α-cristobalite SiO2(101) with 4.9 single silanols per nm², etch step (*O)3Si(SH) + H2O(g) → (*O)2Si(OH)(SH) + *OH (H2O breaking the Si-O back bond), 1.63 nm² cell / transition-state theory on rev-vdW-DF2//r2SCAN+rVV10 (remark: r2SCAN+rVV10 missed its lab check on barriers) / base-10 logarithm of the reaction rate in s⁻¹ per unoccupied site, starting from the gaseous reactant at 1 Torr and 25 °C -18.5 / base-10 logarithm of the reaction rate in s⁻¹ per unoccupied site, starting from the gaseous reactant at 1 Torr and 250 °C -9.9 / base-10 logarithm of the reaction rate in s⁻¹ per unoccupied site, starting from the gaseous reactant at 1 Torr and 600 °C -5.2 / log10 of the rate constant in s⁻¹ for reaction from the adsorbed state at 25 °C -16.3 / log10 of the rate constant in s⁻¹ for reaction from the adsorbed state at 250 °C -4.5 / log10 of the rate constant in s⁻¹ for reaction from the adsorbed state at 600 °C 1.8
H/Si(001)-(2×1), H-covered everywhere but the reaction site, reaction GeH4(g) → GeH3* + H* (dissociative adsorption) at the two atoms of one dimer (bare Si and bare Si), 2.36 nm² supercell / transition-state theory on RPBE//r2SCAN+rVV10 (remark: r2SCAN+rVV10 missed its lab check on barriers) / log₁₀ of the rate of crossing the barrier from the gas, per free site, in s⁻¹, at p = 1 Torr and T = 400 °C -0.5 / log₁₀ of the rate of crossing the barrier from the gas, per free site, in s⁻¹, at p = 1 Torr and T = 600 °C 0.3 / log₁₀ of the rate of crossing the barrier from the gas, per free site, in s⁻¹, at p = 1 Torr and T = 800 °C 0.9 / log₁₀ of the rate of crossing the barrier from the gas, per free site, in s⁻¹, at p = 1 Torr and T = 1000 °C 1.3
β-Si3N4 (0001) surface with NH2 and NH densities of 6.0 and 6.0 nm⁻², respectively, reaction N-AlMe(OiPr)* + NH3 → N-Al(NH2)(OiPr)* + CH4 (co-reactant's ligand exchange; following N-H* + AlMe2(OiPr) → N-AlMe(OiPr)* + CH4; the grafted Al is bonded to one N and two NH2 of the surface), 1.50 nm² supercell / transition-state theory on ωB97M-V//r2SCAN+rVV10 with a CCSD(T) cluster correction (remark: r2SCAN+rVV10 missed its lab check on barriers; a lower path may exist) / log₁₀ of the rate of crossing the barrier from the gas, per free site, in s⁻¹, at p = 1 Torr and T = 100 °C -10.3 / log₁₀ of the rate of crossing the barrier from the gas, per free site, in s⁻¹, at p = 1 Torr and T = 200 °C -7.4 / log₁₀ of the rate of crossing the barrier from the gas, per free site, in s⁻¹, at p = 1 Torr and T = 300 °C -5.5 / log₁₀ of the rate of crossing the barrier from the gas, per free site, in s⁻¹, at p = 1 Torr and T = 400 °C -4.2 / log10 of the rate constant in s⁻¹ from the adsorbed state at 100 °C -4.5 / log10 of the rate constant in s⁻¹ from the adsorbed state at 200 °C -0.9
Ge(111), with one H on each top Ge atom, etch step (*Ge)3GeH + NH3(g) → (*Ge)2GeH(NH2) + *GeH (NH3 breaking the Ge-Ge back bond), 1.25 nm² cell / transition-state theory on HSE06-D3(BJ)//r2SCAN+rVV10 (remark: r2SCAN+rVV10 missed its lab check on barriers) / base-10 logarithm of the reaction rate in s⁻¹ per unoccupied site, starting from the gaseous reactant at 1 Torr and 25 °C -29.8 / base-10 logarithm of the reaction rate in s⁻¹ per unoccupied site, starting from the gaseous reactant at 1 Torr and 250 °C -15.9 / base-10 logarithm of the reaction rate in s⁻¹ per unoccupied site, starting from the gaseous reactant at 1 Torr and 600 °C -8.3 / log10 of the rate constant in s⁻¹ for reaction from the adsorbed state at 25 °C -23.5
otherwise H-covered Si(110), reaction SiH3CH3(g) → SiH2CH3* + H* (dissociative adsorption) at two bonded surface atoms (bare Ge and bare Ge), 1.25 nm² cell / transition-state theory on HSE06-D3(BJ)//r2SCAN+rVV10 (remark: r2SCAN+rVV10 missed its lab check on barriers) / log₁₀ of the rate of crossing the barrier from the gas, per free site, in s⁻¹, at p = 1 Torr and T = 400 °C -0.1 / log₁₀ of the rate of crossing the barrier from the gas, per free site, in s⁻¹, at p = 1 Torr and T = 600 °C 0.4 / log₁₀ of the rate of crossing the barrier from the gas, per free site, in s⁻¹, at p = 1 Torr and T = 800 °C 0.7 / log₁₀ of the rate of crossing the barrier from the gas, per free site, in s⁻¹, at p = 1 Torr and T = 1000 °C 1.0 / log10 of the rate constant in s⁻¹ from the adsorbed state at 400 °C 6.6 / log10 of the rate constant in s⁻¹ from the adsorbed state at 600 °C 7.8
H/Si(001)-(2×1), H-covered everywhere but the reaction site, reaction Si2H6(g) → SiH3* + SiH3* (dissociative adsorption; SiH3 goes to the Si atom and SiH3 to the C atom) at the two atoms of one dimer (bare Si and bare C), 2.36 nm² supercell / transition-state theory on rev-vdW-DF2//r2SCAN+rVV10 (remark: r2SCAN+rVV10 missed its lab check on barriers) / log₁₀ of the rate of crossing the barrier from the gas, per free site, in s⁻¹, at p = 1 Torr and T = 400 °C 1.0 / log₁₀ of the rate of crossing the barrier from the gas, per free site, in s⁻¹, at p = 1 Torr and T = 600 °C 1.1 / log₁₀ of the rate of crossing the barrier from the gas, per free site, in s⁻¹, at p = 1 Torr and T = 800 °C 1.3 / log₁₀ of the rate of crossing the barrier from the gas, per free site, in s⁻¹, at p = 1 Torr and T = 1000 °C 1.4 / log10 of the rate constant in s⁻¹ from the adsorbed state at 400 °C 8.4 / log10 of the rate constant in s⁻¹ from the adsorbed state at 600 °C 9.1